First-principles data

Compound  Case  Functional  Remark  Transition level above valence band of monoclinic HfO2 (+2/+1) [eV]  Transition level above valence band of monoclinic HfO2 (+1/0) [eV]  Transition level above valence band of monoclinic HfO2 (0/-1) [eV]  Transition level above valence band of monoclinic HfO2 (-1/-2) [eV]  Transition level above valence band of monoclinic HfO2 (-2/-3) [eV]
an O vacancy with added 2 H near the interface of monoclinic HfO2(001) on amorphous SiO2  5.9 Å into the monoclinic HfO2 from interface 1  HSE06  one site in one model; a metastable level; its depth differs with its charge; this method missed its lab check  5.14  3.09  5.41  5.14  5.60